First-principles data

[DFT-r2SCAN] GdRhTe in F-43m: effective density of valence states at 300 K = 8.8e+18 per cm³, distance to the next valence band of its spin = 0.00 eV, distance to the valence top of the other spin = 0.22 eV
[r2SCAN+U] MnF4 in I41md: effective density of valence states at 300 K = 2.1e+20 per cm³, distance to the next valence band of its spin = 0.26 eV, distance to the valence top of the other spin = 0.65 eV
[DFT-r2SCAN] SrRhF6 in R-3: effective density of valence states at 300 K = 1.2e+21 per cm³, distance to the next valence band of its spin = 0.00 eV, distance to the valence top of the other spin = 0.34 eV
[r2SCAN+U] Ba2CoNpO6 in Fm-3m: effective density of valence states at 300 K = 9.2e+20 per cm³, distance to the next valence band of its spin = 0.00 eV, distance to the valence top of the other spin = 0.04 eV
[r2SCAN+U] PbMnPuO5 in C2/c: effective density of valence states at 300 K = 2e+20 per cm³, distance to the next valence band of its spin = 0.00 eV, distance to the valence top of the other spin = 1.20 eV
[DFT-r2SCAN] Ba2Cu7(AsO4)6 in P-1: effective density of valence states at 300 K = 3.6e+20 per cm³, distance to the next valence band of its spin = 0.01 eV, distance to the valence top of the other spin = 0.31 eV
[r2SCAN+rVV10] FrCuUSe3 in Cmcm: effective density of valence states at 300 K = 2.5e+20 per cm³, distance to the next valence band of its spin = 0.00 eV, distance to the valence top of the other spin = 0.56 eV
[r2SCAN+rVV10] Cs13Nb2In6As10 in P-1: effective density of valence states at 300 K = 1.6e+20 per cm³, distance to the next valence band of its spin = 0.93 eV, distance to the valence top of the other spin = 0.98 eV
[r2SCAN+U] Na3FeO3 in Cc: effective density of valence states at 300 K = 1.1e+21 per cm³, distance to the next valence band of its spin = 0.00 eV, distance to the valence top of the other spin = 0.12 eV
[DFT-r2SCAN] Na4PuO4(OH)3·2H2O in P-1: effective density of valence states at 300 K = 2.1e+21 per cm³, distance to the next valence band of its spin = 0.00 eV, distance to the valence top of the other spin = 0.04 eV
[r2SCAN+U] MnReF6 in R-3: effective density of valence states at 300 K = 2.7e+21 per cm³, distance to the next valence band of its spin = 0.00 eV, distance to the valence top of the other spin = 0.96 eV
[r2SCAN+U] AcAl2CrO6 in C2/c: effective density of valence states at 300 K = 6.4e+20 per cm³, distance to the next valence band of its spin = 0.00 eV, distance to the valence top of the other spin = 0.92 eV